compound; symmetry; case; experiment; functional; remark; result
rhombohedral InSbTe3; R3m; isolated sheet, 3 layers thick; -; PBE+D3(BJ); -; energy of cleavage 0.49 J m-2
trigonal Ti2ZrCN2; P3m1; -; -; PET-OMat-S (machine-learned potential); -; average volume per atom 10.7 Å³ per atom
Na2CO3; C2/m; -; formation enthalpy -1131 kJ/mol (298 K); DFT (PBE); doubtful: it includes the strain energy of another functional's geometry; E_form -1.73 eV atom⁻¹
FeCoNi; Imm2; -; FeCoNi (Fm-3m): shear modulus 60 GPa (polycrystal), Young's modulus 162 GPa (polycrystal); EAM (force field); -; "Hill shear modulus 53.85 GPa; VRH Young's modulus 144.8 GPa"
tetragonal SnPb2CGe2 (1 0 0); I-4m2; film thickness 8.3 Å; -; DFT (PBEsol); -; γ_surf 0.62 J m-2
trigonal ordered AlSe0.75S0.25; P3m1; -; -; r2SCAN+D3(BJ); -; "length of lattice vector a 3.697 Å; lattice parameter c 16.30 Å"
rhombohedral TiTaCo8Cu2; R3m; gold-for-cobalt substitution (Au_Co) (site 4 of 4), with 4.17% gold; -; DFT (PBEsol); -; "DOS within ~0.4 eV of EF 1.207 states/eV per atom; spin polarisation near the Fermi level -46.05 %; total spin moment per cell 17.8 μ_B; largest on-site spin moment 1.027 μ_B"
CuAu-ordered GaAs0.5P0.5; P-4m2; -; -; DFT (PBE); doubtful; total (electronic + ionic) dielectric constant 15.5